Simulation summary

Crystal  Space group  Case  Functional  Remark  Result
gaseous GaEt  -  name: ethylgallium  binary-encounter-Bethe (BEB) theory on Hartree-Fock orbitals with an ωB97M-V threshold  this method missed its lab check  peak total electron-impact ionization cross section 9.40 Å²
bare Ir(111) surface  -  gain peak (mostly the symmetric C-H stretch of CH2 bonded to C and Ir) in the infrared difference spectrum (after less before, reacting groups only, field normal to the surface, 20 cm-1 line width) of the step Pt(MeCp)Me3 → C9H15Pt* + H* (Pt(MeCp)Me3 dissociates at a C-H bond of the ring's methyl), 1.0 nm² supercell  r²SCAN+rVV10  such values missed their lab check in r2SCAN+rVV10; the product may have lower forms  harmonic wavenumber 3057 cm-1
amorphous HfO2 with 6.7 F per nm²  -  C atom (bonded to 3 F and C; one of 2 alike) of intact adsorbed hexafluoroacetylacetone (enol), coverage 0.84 per nm²  r²SCAN on r²SCAN+rVV10 geometries  one small patch, and a learned potential made the glass; the surface is metastable, as it has a lower form; a bond of the surface opens  Bader charge of C (ground state) 1.84 e; Bader charge of C (with the core hole, counting its charge) 0.92 e; adsorbate's gain of Bader electrons with the core hole (which overstates the charge transfer) 0.20; range of the initial-state C 1s shifts over the like atoms (highest less lowest) 0.24 eV
C substituting for Si at the coincidence interface of C54 TiSi2(001) with bcc Ta(110)  -  one solute atom per 1.18 nm², matched at 6:15 surface cells, rotated by 10.7°, Ta strained by 1.6% and 0.2%, with a the shortest axis and c the longest  DFT (r2SCAN)  not checked against measurements; an idealized interface, with no sites tried inside the Ta; a lower, rearranged form isn't counted; the solute relaxes over 1 Å off that site  segregation energy from its most stable form, off the lattice sites beside an empty Si site, in bulk TiSi2 (negative if bound) (most stable site) -2.40 eV
4H-SiC  P63mc  Mg on Si's site next to Sc on Si's site, 4H polytype, charge +1, spin 2, on the hexagonal site of Si and the quasi-cubic site of Si, about Cs symmetry  PBEsol on HSE06 geometries  the ground state is unsure; not a gapped ground state in this method  net spin on all the C atoms 3.47 electrons; net spin on all the Mg atoms 0.13 electrons; net spin on all the Sc atoms 0.14 electrons; net spin on all the Si atoms 0.27 electrons
reaction Cu(hfac)(cod)* → Cu(cod)* + hfac* on Al-terminated θ-CuAl2(001) precovered with 1.6 CH3CH(CH2)CH3 per nm²  -  1.83 nm² cell, cod: 1,5-cyclooctadiene, hfac: hexafluoroacetylacetonate  harmonic transition-state theory on RPBE//rev-vdW-DF2  the surface itself rearranges; an adsorbed state may be short-lived; it may split as it lands; the layer has a lower arrangement that the search missed; the layer rearranges into a lower form than its reference; no saddle was found on the path; may be too fast, as any rise to the separated fragments isn't counted  log10 of the forward rate constant in s⁻¹ (200 °C) 13.0; log10 of the forward rate constant in s⁻¹ (300 °C) 13.1; log10 of the forward rate constant in s⁻¹ (400 °C) 13.1
BiSbTe3  P2/m  C interstitial, ordered phase of the alloy  DD-RSH-CAM + a hydrogenic model with r²SCAN's band mass  an unsure finite-size correction; a lower state may be missing; spin-orbit coupling matters here, and is left out; this method missed its lab check  transition level above valence band (0/-1) 0.00 eV; transition level below conduction band (0/-1) 0.47 eV; transition level above valence band (-1/-2) 0.00 eV; transition level below conduction band (-1/-2) 0.47 eV
wurtzite AlN  P63mc  S on N's site next to Zn on Al's site, charge +1, spin 1/2, about Cs symmetry, nucleus: N with 3 Al at 1.91 Å and 1 Zn at 2.14 Å, with the most spin  DD-PBE0 on HSE06 geometries  -  isotropic ¹⁴N hyperfine coupling a 15.9 MHz; axial ¹⁴N hyperfine coupling b (A∥ = a + 2b) 28.5 MHz; quadrupole coupling eQVzz/h of ¹⁴N 5.24 MHz; net spin on the atom (in its Voronoi cell) 0.590 electrons
clean NiAl(110)  -  ordered monolayer of the alkyne C6H10 (R-C≡CH → RCC* + ½ H2, R = butyl), molecules packed at 4.33 per nm², 1 to a cell  rev-vdW-DF2  -  number of gauche bonds in the tails 0 per cell; mean number of bonds to the surface 6 per molecule; mean bond length from the molecule's C to the surface's Al 2.04 Å; mean bond length from the molecule's C to the surface's Ni 2.09 Å
excess Ni atom in non-crystalline Ga2O3  -  charge state +2, ground-state site in each structural model, averaged over models  DFT (r2SCAN)  this method missed its lab check; a learned potential made the glass  distance from Ni to its nearest atom 1.91 Å
GaN  -  substitutional Mg on the Ga site complexed with substitutional Be on the Ga site, M_tot = 1 μ_B at q = +1, M_tot = 0 μ_B at q = 0  HSE06 + one-dimensional multiphonon theory  one charge is never the lowest (negative U); the spin is unsure; such values missed their lab check badly, and real capture can be far faster  direct multiphonon capture cross-section at 300 K (hole capture at charge 0) 2e-16 cm²; direct multiphonon capture cross-section at 150 K (hole capture at charge 0) 1.1e-16 cm²; direct multiphonon capture cross-section at 450 K (hole capture at charge 0) 3.1e-16 cm²; direct multiphonon capture coefficient at 300 K (hole capture at charge 0) 2e-09 cm³/s; activation energy of the capture cross-section near 300 K (hole capture at charge 0) 0.03 eV
reaction in which HF, acting with the H3O⁺ cation, splits the Ga–O bond of Ga(OH)2(H2O)–OSi(OH)3 (a cluster model of gallium silicate) in water  -  3 additional explicit water molecules, 1 M preassociated etchant, incoming ligand binds to the metal first  r²SCAN-D4/SMD//B3LYP-D4  this method missed its lab check; the metal has fewer neighbors than in many solids, so may react far more easily than its film; the metal may hold too few waters; ωB97M-V's barriers on metals are below measured ones; forms with a further bridge, which can be much lower, were left out  Gibbs energy barrier at 25 °C (largest rise from the reactants or any minimum reached first) 45.2 kJ/mol; log10 of the Eyring rate per bond in s⁻¹ (25 °C, 1 mol/L of preassociated etchant) 4.9
ordered Hf0.5Zr0.5O2  Pc  substitutional Sr on the Hf site complexed with substitutional Sr on the Hf site, polar orthorhombic phase, Hf and Zr in alternate (001) planes, charge -2, atom: O with 1 O at 1.50 Å, 1 Zr at 2.11 Å, 2 Sr at 2.34 to 2.47 Å and 1 Hf at 2.81 Å, 2.3 Å from the defect  PBEsol ΔSCF on r²SCAN geometries  such values missed their lab check; less sure, as charge may have moved towards the hole  core-level O 1s binding-energy shift (relative to the same site in the perfect crystal) 2.19 eV; core-level O 1s binding-energy shift (relative to the mean over O's sites in the perfect crystal) 1.96 eV
diamond (C)  -  Tc substitutional, charge +1, spin 1, about Td symmetry, nucleus: C with 4 C at 1.54 to 1.56 Å, 2.96 Å from the atom with the most spin, mean of 12 alike  r²SCAN on HSE06 geometries  -  net spin on the atom (in its Voronoi cell) -0.001 electrons
gaseous Pt(CO)3(NMe3)  -  name: tricarbonyl(trimethylamine)platinum  ωB97M-V without VV10//ωB97X-D3(BJ)  -  dipole moment 4.09 D
SnSSe/HfSe2 van der Waals bilayer in AbC BcA stacking, upper SnSSe layer with Se facing HfSe2, S facing vacuum and Sn in between  -  site order bottom to top, uppercase = anion, coherently strained layers  optB86b-vdW  not checked against measurements; sensitive to the choice of valence shells  energy relative to AbC AbC stacking 16.74 meV per unit cell; interlayer spacing between the facing atomic planes 3.133 Å
C_O with added H near the a-SiO2/a-InGaZnO4 interface  -  6.7 Å from interface 2 on the amorphous InGaZnO4 side  DFT (r2SCAN)  one site in one model; one charge is only metastable; the glass itself may hold the carrier; the passivant doesn't stay bonded at the defect; a nearby site is lower; a lower state of another sort isn't counted; includes a wider rearrangement of the stack; an unsure charge correction; its depth differs with its charge; the same calculation in HSE06 missed its lab check  transition level above valence band of amorphous InGaZnO4 (+7/+5) 1.72 eV; transition level above valence band of amorphous InGaZnO4 (+7/+3) 1.67 eV
water attack on B(OH)2–OSi(OH)3 with B–O bond rupture in the aqueous phase (molecular model of borosilicate glass)  -  extra explicit H2O: 4, medium: pure water, mechanism: associative  ωB97M-V/C-PCM//B3LYP-D4  this method missed its lab check  Gibbs energy of the reactant complex relative to the separated reactants (25 °C) 9.2 kJ/mol; Gibbs energy of the first transition state relative to the separated reactants (B-O forms, 25 °C) 35.9 kJ/mol; Gibbs energy of the first intermediate relative to the separated reactants (adduct, 25 °C) 34.4 kJ/mol; Gibbs energy of the second intermediate relative to the separated reactants (adduct, 25 °C) 59.7 kJ/mol; Gibbs energy of the third transition state relative to the separated reactants (B-O breaks and 2 H transfers, 25 °C) 63.0 kJ/mol; Gibbs energy of the product complex relative to the separated reactants (25 °C) 18.0 kJ/mol
an O vacancy with added Cl near the interface of amorphous HfO2 on amorphous SiO2  -  0.3 Å into the amorphous HfO2 from interface 1  TASK  one site in one model; a metastable level in HSE06; the same calculation in HSE06 missed its lab check  transition level above valence band of amorphous HfO2 (+1/0) 4.72 eV; transition level above valence band of amorphous HfO2 (0/-1) 2.14 eV
Si3H8(ads) → SiH3SiHSiH3(ads) + H(ads) on MoSi2(112) (tetragonal, Si termination, I precoverage 5.6 nm⁻²)  -  1.24 nm² surface supercell  rev-vdW-DF2  this method missed its lab check on clean surfaces' barriers; the surface itself rearranges; the barrier may be far too high, as the path may not begin at the reactant's lowest pose; the layer rearranges into a higher form than its reference, and a lower one may exist; the search may have missed a lower arrangement of the layer  activation barrier from the adsorbed reactant 1.24 eV
amorphous gallium zinc oxide with an atomic Ga:Zn ratio of 1:5  -  O atom (bonded to 4 Zn at 1.98 to 2.27 Å), quenched sample no. 5, free of defects  HSE06 on r²SCAN geometries  such values missed their lab check; a learned potential made the glass  quadrupole coupling C_Q of ¹⁷O 4.00 MHz
GaF3(01-12) at its fivefold site  -  ligand transfer F* + SiHCl(CH3)2 → H* + SiFCl(CH3)2, which hands H to a top Ga atom (originally bonded to 5 F), surface unit cell of 2.01 nm²  transition-state theory on rev-vdW-DF2//r²SCAN+rVV10  r2SCAN+rVV10 missed its lab check on barriers; a lower path may exist  log10 of the rate of crossing the barrier in s⁻¹ (from the gas at 1 Torr, per free site, 150 °C) 0.4; log10 of the rate of crossing the barrier in s⁻¹ (from the gas at 1 Torr, per free site, 250 °C) 0.2; log10 of the rate of crossing the barrier in s⁻¹ (from the gas at 1 Torr, per free site, 350 °C) 0.1; log10 of the rate constant of crossing the barrier in s⁻¹ (from the adsorbed state, 150 °C) 1.5; log10 of the rate constant of crossing the barrier in s⁻¹ (from the adsorbed state, 250 °C) 3.5; log10 of the rate constant of crossing the barrier in s⁻¹ (from the adsorbed state, 350 °C) 4.8
bond scission of adsorbed NH2N that gives NHN* and H* on platinum (111)  -  -  harmonic transition-state theory on rev-vdW-DF2  this method missed its lab check on barriers  log10 of the forward rate constant in s⁻¹ (200 °C) 5.7; log10 of the forward rate constant in s⁻¹ (300 °C) 7.1; log10 of the forward rate constant in s⁻¹ (400 °C) 8.0; log10 of the backward rate constant in s⁻¹ (300 °C, per site at unit coverages) 6.3
Al2Pt  Fm-3m  fluorite lattice, stretched by the same strain in all directions in the (100) plane, thickness free to change  DFT (r2SCAN)  -  strain energy (at 0.8% biaxial strain) 1.1 meV/atom; strain energy (at 2% biaxial strain) 7.0 meV/atom; strain energy (at 4% biaxial strain) 28.4 meV/atom; strain energy (at 6% biaxial strain) 65.1 meV/atom; strain energy (at 8% biaxial strain) 115.8 meV/atom; strain energy (at 10% biaxial strain) 179.4 meV/atom
Ni3Si  Pm-3m  interstitial Ga diffusion  RPBE on r²SCAN geometries  not checked against measurements  migration barrier (within the (010) plane) 0.88 eV; migration barrier (in all three dimensions) 1.32 eV; solution energy at the highest saddle (against bulk Ga) 3.89 eV
OZn  -  substitutional Li on the Zn site complexed with substitutional Cu on the Zn site, charge 0, spin 1, about Cs symmetry, nucleus: O with 1 Cu at 1.90 Å and 3 Zn at 2.02 to 2.04 Å, 1.9 Å from the atom with the most spin, mean of 2 alike  hybrid DFT (HSE06)  -  isotropic ¹⁷O hyperfine coupling a -24.5 MHz; axial ¹⁷O hyperfine coupling b (A∥ = a + 2b) -18.4 MHz; quadrupole coupling eQVzz/h of ¹⁷O -4.58 MHz; field-gradient asymmetry η 0.12; net spin on the atom (in its Voronoi cell) 0.238 electrons; net s spin on the atom (in its PAW sphere) 0.008 electrons
CdTe  F-43m  (111) biaxial tension, equal in-plane strains, zero out-of-plane normal stress  DFT (r2SCAN)  past the first instability in r2SCAN  distance between the Cd-Te neighbours that the load stretches most (at 16% biaxial strain) 3.164 Å; distance between the Cd-Te neighbours that the load stretches most (at 18% biaxial strain) 3.214 Å; distance between the Cd-Te neighbours that the load stretches most (at 20% biaxial strain) 3.264 Å; distance between the Cd-Te neighbours that the load stretches most (at 22% biaxial strain) 3.314 Å; distance between the Cd-Te neighbours that the load stretches most (at 24% biaxial strain) 3.365 Å; distance between the Cd-Te neighbours that the load stretches most (at 26% biaxial strain) 3.416 Å
monoclinic O2Zr  -  O vacancy defect complexed with substitutional Sc on the Zr site, charge +2, spin 1/2, on the O site with 3 Zr at a mean 2.09 Å, about C1 symmetry, nucleus: Zr with 7 O at 2.05 to 2.36 Å, 2.36 Å from the atom with the most spin  PBEsol on HSE06 geometries  the isotropic part is numerically unsure by about 3 MHz; the isotropic part lacks core polarization  isotropic ⁹¹Zr hyperfine coupling a 6.54 MHz
amorphous indium zinc oxide with an atomic In:Zn ratio of 5:1  -  O atom (neighbours Zn at 1.91 Å (which has 4 O), Zn at 1.94 Å (5 O), In at 2.07 Å (5 O), In at 2.34 Å (6 O)), melt-quench model no. 5, without defects, 1 eV smearing, energy calibration from the experimental ZnO peak position  r²SCAN with a full core hole  not checked against measurements; a learned potential made the glass  peak cross-section of the O K-edge absorption (1st of 2 peaks) 0.95 Mb; peak cross-section of the O K-edge absorption (2nd of 2 peaks) 0.43 Mb
amorphous indium gallium oxide with an atomic In:Ga ratio of 1:1  -  O atom (bonded to 1 In and 2 Ga at 1.86 to 2.03 Å), quenched sample no. 8, free of defects  DFT (r2SCAN)  such values missed their lab check; a learned potential made the glass  quadrupole coupling C_Q of ¹⁷O 4.20 MHz; field-gradient asymmetry η 0.17
amorphous indium gallium oxide with an atomic In:Ga ratio of 1:2  -  In atom (bonded to 6 O; 3.07 Å from the defect) at an O vacancy holding two H (charge +2; as one H on metal and a hydroxyl; the missing O was bonded to 3 Ga; nearest metals Ga at 1.8 Å, Ga at 2.3 Å, Ga at 2.7 Å, Ga at 3.0 Å and Ga at 3.0 Å)  LAK on r²SCAN geometries  such values missed their lab check, which had only other elements; a learned potential made the glass  quadrupole coupling C_Q of ¹¹⁵In 316 MHz
isolated Ir_ad on Al(111) (biaxial tension, ε = 3%)  -  -  r²SCAN+rVV10  this method missed its lab check on metal adatoms; the adatom is metastable, as it's lower once it enters or rearranges the surface; it's partly embedded in the top layer  adsorption energy from the free atom (negative if bound) -7.325 eV